Simulation summary

amorphous SiO2 with 4.1 OH per nm², reaction O-H* + HfCpCl3 → O-HfCl3* + CpH (HfCpCl3 = trichloro(cyclopentadienyl)hafnium) at a full inhibitor layer of acetic acid (bound by AcOH + OH* → C2H3O2* + H2O; 3.4 per nm²), 1.45 nm² cell, gas at 10 Pa by transition-state theory on optB88-vdW//r2SCAN+rVV10 (remark: not checked against measurements; one patch of a glass that a learned potential made; the slab has a lower form; with estimated vibrations) -> log10 of the net rate per site in s⁻¹ at 150 °C, ignoring competing reactions -18.1, log10 of the net rate per site in s⁻¹ at 250 °C, ignoring competing reactions -15.1, log10 of the net rate per site in s⁻¹ at 350 °C, ignoring competing reactions -13.1
amorphous Si3N4 with 4.3 NH2 and 4.3 NH per 100 Å² of surface, reaction [C5H7O2]* + TiCl4 → Cl* + [C5H7O2]TiCl3 at a full inhibitor layer of acetylacetone (enol) (bound by Hacac + NH2* → C5H7O2* + NH3; 3.4 per nm²), less one molecule per cell,, supercell area 1.16 nm², p_gas = 10 Pa by transition-state theory on rev-vdW-DF2//r2SCAN+rVV10 (remark: not checked against measurements; its edge-sharing tetrahedra may be unusually reactive; one patch of a glass that a learned potential made; the slab has a lower form; with estimated vibrations) -> log10 of the net rate per site in s⁻¹ at 150 °C, ignoring competing reactions -21.5, log10 of the net rate per site in s⁻¹ at 250 °C, ignoring competing reactions -17.7, log10 of the net rate per site in s⁻¹ at 350 °C, ignoring competing reactions -15.0
clean molybdenum (110) surface, reaction MoOCl4 → MoOCl3* + Cl* at a full inhibitor layer of pyridine (bound by pyridine → C5H4N* + ½ H2; 4.6 per nm²), less one molecule per cell,, supercell area 1.54 nm², p_gas = 10 Pa by transition-state theory on rev-vdW-DF2//r2SCAN+rVV10 (remark: not checked against measurements; from a constrained structure, not a true saddle; the inhibitors move aside, over an unknown barrier; with estimated vibrations) -> log10 of the net rate per site in s⁻¹ at 250 °C, ignoring competing reactions 4.2, log10 of the net rate per site in s⁻¹ at 400 °C, ignoring competing reactions 4.1, log10 of the net rate per site in s⁻¹ at 550 °C, ignoring competing reactions 4.0
clean tungsten (110) surface, reaction Hf(OtBu)4 → C16H35HfO4* + H* (by C-H scission; Hf(OtBu)4 = tetrakis(tert-butoxo)hafnium) at a full inhibitor layer of pyridine (bound by pyridine → C5H4N* + ½ H2; 4.7 per nm²), less one molecule per cell,, supercell area 1.48 nm², p_gas = 10 Pa by transition-state theory on rev-vdW-DF2//r2SCAN+rVV10 (remark: not checked against measurements; assumes that the H is carried off; the inhibitors move aside, over an unknown barrier; with estimated vibrations) -> log10 of the net rate per site in s⁻¹ at 150 °C, ignoring competing reactions -10.6, log10 of the net rate per site in s⁻¹ at 250 °C, ignoring competing reactions -10.0, log10 of the net rate per site in s⁻¹ at 350 °C, ignoring competing reactions -9.6
clean ruthenium (0001) surface, reaction [C4H9S]* + Ru(EtCp)(NC4H4) → EtCp* + [C4H9S]Ru(NC4H4) (Ru(EtCp)(NC4H4) = (ethylcyclopentadienyl)(pyrrolyl)ruthenium) at a full inhibitor layer of butanethiol (bound by BuSH → C4H9S* + ½ H2; 5.7 per nm²), less one molecule per cell,, supercell area 1.57 nm², p_gas = 10 Pa by transition-state theory on optB88-vdW//r2SCAN+rVV10 (remark: not checked against measurements; an inhibitor lifts off the surface, over an unknown barrier; from a constrained structure, not a true saddle; includes a rearrangement of the surface; the final products' energy is unknown; the top may be a constrained point on the way into the layer; with estimated vibrations) -> log10 of the net rate per site in s⁻¹ at 150 °C, ignoring competing reactions -25.3, log10 of the net rate per site in s⁻¹ at 250 °C, ignoring competing reactions -20.7, log10 of the net rate per site in s⁻¹ at 350 °C, ignoring competing reactions -17.5
a-HfO2 (6.7 OH/nm²), reaction O-H* + RuCp2 → O-Ru(C5H5)* + CpH (RuCp2 = bis(cyclopentadienyl)ruthenium), supercell area 1.19 nm², p_gas = 10 Pa by transition-state theory on optB88-vdW//r2SCAN+rVV10 (remark: r2SCAN+rVV10 missed its lab check on sticking probabilities; one patch of a glass that a learned potential made) -> log10 of the net rate per site in s⁻¹ at 150 °C, ignoring competing reactions -12.7, log10 of the net rate per site in s⁻¹ at 250 °C, ignoring competing reactions -9.5, log10 of the net rate per site in s⁻¹ at 350 °C, ignoring competing reactions -7.8, log10 of the net rate per site in s⁻¹ at 450 °C, ignoring competing reactions -6.7
clean copper (111) surface, reaction HfCp(NMe2)3 → Hf(C5H5)(NMe2)2* + NMe2* (HfCp(NMe2)3 = (cyclopentadienyl)tris(dimethylamido)hafnium) at a full inhibitor layer of 1,2,4-triazole (bound by triazole → C2H2N3* + ½ H2; 5.4 per nm²), supercell area 1.48 nm², p_gas = 10 Pa by transition-state theory on optB88-vdW//r2SCAN+rVV10 (remark: not checked against measurements; a lower path may exist; an unconfirmed saddle; the inhibitors move aside, over an unknown barrier; with estimated vibrations) -> log10 of the net rate per site in s⁻¹ at 150 °C, ignoring competing reactions -19.8, log10 of the net rate per site in s⁻¹ at 250 °C, ignoring competing reactions -14.3, log10 of the net rate per site in s⁻¹ at 350 °C, ignoring competing reactions -12.6
a-Al2O3 (7.2 OH/nm²), reaction [C4H9O3P]H* + Mo(NtBu)2(NMe2)2 → [C4H9O3P]Mo(NtBu)2(NMe2)* + HNMe2 (Mo(NtBu)2(NMe2)2 = bis(tert-butylimido)bis(dimethylamido)molybdenum) at a full inhibitor layer of butylphosphonic acid (bound by BuPO3H2 + OH* → PC4H10O3* + H2O; 5.4 per nm²), less one molecule per cell,, supercell area 1.11 nm², p_gas = 10 Pa by transition-state theory on ωB97M-V//r2SCAN+rVV10 (remark: not checked against measurements; a chelated product may be lower; an upper limit; crowded by its periodic images; one patch of a glass that a learned potential made; the reference layer relaxed to a lower form; the slab has a lower form; with estimated vibrations) -> log10 of the net rate per site in s⁻¹ at 150 °C, ignoring competing reactions 4.2, log10 of the net rate per site in s⁻¹ at 250 °C, ignoring competing reactions 4.1, log10 of the net rate per site in s⁻¹ at 350 °C, ignoring competing reactions 4.1
bare TiN(100), reaction Mo(NtBu)2(NMe2)2 → Mo(NtBu)2(NMe2)* + NMe2* (Mo(NtBu)2(NMe2)2 = bis(tert-butylimido)bis(dimethylamido)molybdenum) at a full inhibitor layer of pyridine (bound by pyridine → C5H4N* + ½ H2; 4.5 per nm²), 1.78 nm² cell, gas at 10 Pa by transition-state theory on r2SCAN+rVV10 (remark: not checked against measurements; a structure isn't fully relaxed; from a constrained structure, not a true saddle; the final products' energy is unknown; with estimated vibrations) -> log10 of the net rate per site in s⁻¹ at 150 °C, ignoring competing reactions -46.9, log10 of the net rate per site in s⁻¹ at 250 °C, ignoring competing reactions -39.3, log10 of the net rate per site in s⁻¹ at 350 °C, ignoring competing reactions -34.2